Calculated properties

Compound	Space group	System	Theory	Remark	Defect formation energy [eV]
GeN₂Zn	P3m1	neutral Zn antisite on the Ge site (Zn_Ge), 36-atom host supercell, chemical potentials taken from the elemental phases	PBEsol	-	0.4
SSeTi	P3̄m1	neutral Se vacancy defect (Vac_Se), 24-atom host supercell, chemical potentials taken from the elemental phases	PET-MAD-S 1.6 (machine-learned potential)	doubtful: it includes the strain energy of another functional's geometry	2.5
Si4CGe3	Amm2	neutral F interstitial, 32-atom cell, from the pure elements	PBEsol	-	-3.5
MgPbSeTe	R3m	neutral Mg self-interstitial (Mgᵢ), 28-atom host supercell, chemical potentials taken from the elemental phases	r2SCAN	-	1.7
Ag-Cu-Al compound Ag₂CuAl₂	Immm	neutral Cu antisite on the Al site (Cu_Al), 35-atom host supercell, chemical potentials taken from the elemental phases	LDA	doubtful: it includes the strain energy of another functional's geometry	0.3
Cd5Zn5S2Te8	P1	neutral Zn vacancy (site 5 of 5), 40-atom cell, from the pure elements	PBE+D3	doubtful: it includes the strain energy of another functional's geometry	1.8
Ni-In compound Ni₃In	Pm3̄m	neutral Ni vacancy defect (Vac_Ni), 32-atom supercell, Ni-rich conditions	MACE-MPA-0 (machine-learned potential)	-	0.8
antifluorite Li₂Se	-	neutral Se vacancy defect (Vac_Se), 48-atom supercell, Se-rich conditions	r2SCAN	doubtful: it includes the strain energy of another functional's geometry	5.1
WMoGe2Si2	Amm2	neutral W-on-Mo antisite, 36-atom cell, from the pure elements	MACE-MPA-0 (machine-learned potential)	-	0.5
ordered Hf₀.₇₅Zr₀.₂₅S₁.₂₅Se₀.₇₅	Cm	neutral Se antisite on the S site (Se_S) (site 2 of 5), 24-atom host supercell, chemical potentials taken from the elemental phases	r2SCAN+D3(BJ)-ATM	doubtful: it includes the strain energy of another functional's geometry	0.5
ordered MoS₀.₅Te₁.₅	P3m1	neutral Te vacancy defect (Vac_Te) (site 2 of 3), 24-atom host supercell, chemical potentials taken from the elemental phases	LDA	doubtful: it includes the strain energy of another functional's geometry	3.1
ordered Hf₀.₆Zr₀.₄N	Immm	neutral N vacancy defect (Vac_N) (site 3 of 3), 30-atom host supercell, chemical potentials taken from the elemental phases	MACE-MPA-0 (machine-learned potential)	-	2.9
ordered Si₀.₅Ge₀.₅	P3m1	neutral Si self-interstitial (Siᵢ), 36-atom supercell, Si-rich conditions	LDA	doubtful: it includes the strain energy of another functional's geometry	2.6
wurtzite AlP	-	neutral H in an interstitial position (Hᵢ), 36-atom supercell, Al-rich conditions	r2SCAN	doubtful: it includes the strain energy of another functional's geometry	2.3
ordered VMo₄Ge₁.₅Si₁.₅	C2	neutral Mo vacancy defect (Va_Mo) (9-fold site), 32-atom host supercell, chemical potentials taken from the elemental phases	PET-OMat-S (machine-learned potential)	-	1.2
BrNNa₂	P6̄m2	neutral Na vacancy defect (Vac_Na) (next to 6 Br), 32-atom host supercell, chemical potentials taken from the elemental phases	PBEsol	-	0.8
ordered Ge₀.₅Si₀.₅O₂	P2₁	neutral Si antisite on the Ge site (Si_Ge), 24-atom host supercell, chemical potentials taken from the elemental phases	PBEsol+D3(BJ)	doubtful: it includes the strain energy of another functional's geometry	-3.5
In3AlN4	P3m1	neutral N interstitial, 32-atom cell, from the pure elements	LDA	doubtful: it includes the strain energy of another functional's geometry	1.4
Ag-Cu-In compound AgCuIn₄	I422	neutral In vacancy defect (Vac_In), 24-atom host supercell, chemical potentials taken from the elemental phases	r2SCAN	-	0.6
monoclinic O₂Zr	-	neutral H in an interstitial position (Hᵢ), 24-atom supercell, Zr-rich conditions	PBEsol	doubtful: it includes the strain energy of another functional's geometry	1.7
Cd₃Hg₃S₂Se₄	P3m1	neutral S vacancy defect (Vac_S) (next to 4 Cd), 36-atom host supercell, chemical potentials taken from the elemental phases	r2SCAN	-	3.0
HfZr3O8	Amm2	neutral O vacancy (site 3 of 6), 24-atom cell, from the pure elements	PBEsol	-	6.2
Ti2SiGe	Pmmm	neutral Ge vacancy, 32-atom cell, from the pure elements	MACE-MPA-0 (machine-learned potential)	-	1.8
cuprostibite (Cu₂Sb)	-	neutral N in an interstitial position (Nᵢ), 24-atom supercell, Sb-rich conditions	PBE	-	2.7